When Al1 Bi2 O6 Sc1 [R3, #146] is calculated with HSE06, the volume is 12.5 Å³/atom.